DFT results

Crystal	Symmetry	Case	Theory	Remark	Result
HfMoTiN3	Imm2	on the lattice of HfZrTiN3	DFT (PBE)	-	average nearest-neighbour interatomic distance 2.192 Å; mean bond length between the Mo site and its 6 nearest neighbours 2.273 Å
MnFeGe	P63/mmc, hexagonal	+4.5% shear strain between [1-100] and [0001]	DFT (PBEsol)	-	average nearest-neighbour interatomic distance 2.388 Å; shortest bond length from Mn to its first coordination sphere 2.485 Å; longest Mn bond length in the first coordination shell 2.702 Å
MgHgZnS3	P3m1, trigonal	-2.4% biaxial strain in the (0001) plane, other dimensions held	DFT (PBEsol)	-	average nearest-neighbour interatomic distance 2.365 Å; shortest bond length from Mg to its first coordination sphere 2.394 Å; longest Mg bond length in the first coordination shell 2.397 Å
NiBrI	-	sheet	DFT (PBEsol)	-	average nearest-neighbour interatomic distance 2.578 Å; out-of-plane distance between the outermost atoms 2.857 Å; a-axis lattice constant 3.749 Å; mean bond length between the Br site and its 3 nearest neighbours 2.545 Å
Mn2SeTe	R-3m	on the lattice of Mn2STe	DFT (PBEsol)	-	average nearest-neighbour interatomic distance 2.560 Å; mean bond length between the Se site and its 6 nearest neighbours 2.493 Å
ordered Nb1.5Ta1.5Al	Pmm2, orthorhombic	on the lattice of Nb3Mo3Al2	r2SCAN meta-GGA	-	average nearest-neighbour interatomic distance 2.587 Å; mean bond length between the Ta site and its 14 nearest neighbours 2.938 Å
tricesium bismuthide	Fm-3m, cubic	on the lattice of Cs3Sb	r2SCAN meta-GGA	-	average nearest-neighbour interatomic distance 3.992 Å; mean bond length between the Bi site and its 8 nearest neighbours 3.992 Å
zinc monoxide	-	sheet	DFT (PBEsol)	-	average nearest-neighbour interatomic distance 1.994 Å; out-of-plane distance between the outermost atoms 0.000 Å; a-axis lattice constant 2.820 Å; mean bond length between the Zn site and its 4 nearest neighbours 1.994 Å
monoclinic WO3	P21/c	+1.8% shear strain between [100] and [010]	DFT (PBE)	doubtful: the cell may not be fully relaxed	average nearest-neighbour interatomic distance 1.814 Å; shortest bond length from W to its first coordination sphere 1.788 Å; longest W bond length in the first coordination shell 2.144 Å
RuCuAl2	Cmme, orthorhombic	+1.5% shear strain between [010] and [001]	DFT (PBE)	-	average nearest-neighbour interatomic distance 2.558 Å; shortest bond length from Ru to its first coordination sphere 2.567 Å; longest Ru bond length in the first coordination shell 3.191 Å
PbGeCSe	P3m1	on the lattice of PbSnCSe	rev-vdW-DF2	-	average nearest-neighbour interatomic distance 2.473 Å; mean bond length between the Ge site and its 3 nearest neighbours 2.156 Å
AsGaSe2Te	R3m, rhombohedral	on the lattice of InGaSe2Te	PBE+D3(BJ)	-	average nearest-neighbour interatomic distance 2.717 Å; mean bond length between the As site and its 6 nearest neighbours 2.758 Å
MgCd3S2Se2	P3m1	on the lattice of MgZn3S2Se2	DFT (PBE)	-	average nearest-neighbour interatomic distance 2.425 Å; mean bond length between the Cd site and its 4 nearest neighbours 2.460 Å
MnFePdPt	Pmm2, orthorhombic	on the lattice of MnFePdNi	DFT (PBEsol)	-	average nearest-neighbour interatomic distance 2.581 Å; mean bond length between the Pt site and its 12 nearest neighbours 2.609 Å
ZrVSi	P4/nmm, tetragonal	+1.5% shear strain between [001] and [100]	DFT (PBE)	-	average nearest-neighbour interatomic distance 2.606 Å; shortest bond length from V to its first coordination sphere 2.546 Å; longest V bond length in the first coordination shell 2.612 Å
TaSnS4	-	sheet	DFT (PBEsol)	-	average nearest-neighbour interatomic distance 2.480 Å; out-of-plane distance between the outermost atoms 2.881 Å; a-axis lattice constant 3.485 Å; unit cell dimension b 6.449 Å; mean bond length between the Ta site and its 6 nearest neighbours 2.466 Å
ordered Mg0.375Cd0.125Zn0.5O	Pm, monoclinic	+1.5% shear strain between [001] and [010]	DFT (PBE)	-	average nearest-neighbour interatomic distance 2.002 Å; shortest bond length from O to its first coordination sphere 1.956 Å; longest O bond length in the first coordination shell 2.221 Å
ordered Cd0.125Zn0.875S	P3m1, trigonal	+3.6% shear strain between [0001] and [1-100]	DFT (PBE)	-	average nearest-neighbour interatomic distance 2.365 Å; shortest bond length from Cd to its first coordination sphere 2.492 Å; longest Cd bond length in the first coordination shell 2.551 Å
GeZnSe2	P4mm, tetragonal	at 6 GPa	rev-vdW-DF2	doubtful	average nearest-neighbour interatomic distance 2.530 Å; mean bond length between the Se site and its 4 nearest neighbours 2.585 Å
Al3NPAs	P3m1, trigonal	-1.2% uniaxial strain along [0001]	DFT (PBEsol)	doubtful: the k-mesh, or the interpolation on it, may be too coarse	average nearest-neighbour interatomic distance 2.143 Å; shortest bond length from P to its first coordination sphere 2.290 Å; longest P bond length in the first coordination shell 2.334 Å
zirconium chloride	P2/c, monoclinic	+1.2% shear strain between [001] and [010]	PBE+D3(BJ)	-	average nearest-neighbour interatomic distance 2.392 Å; shortest bond length from Cl to its first coordination sphere 2.322 Å; longest Cl bond length in the first coordination shell 2.678 Å
PbMnCl2I2	-	sheet, +2.4% biaxial strain in its plane	DFT (PBEsol)	-	average nearest-neighbour interatomic distance 2.744 Å; out-of-plane distance between the outermost atoms 3.738 Å; shortest bond length from I to its first coordination sphere 2.849 Å; longest I bond length in the first coordination shell 3.191 Å
GeTiO4	P21, monoclinic	on the lattice of GeSiO4	DFT-LDA	-	average nearest-neighbour interatomic distance 1.766 Å; mean bond length between the Ti site and its 4 nearest neighbours 1.800 Å
cubic zinc monoselenide	-	on the lattice of MnSe	DFT (PBEsol)	-	average nearest-neighbour interatomic distance 2.519 Å; mean bond length between the Zn site and its 4 nearest neighbours 2.519 Å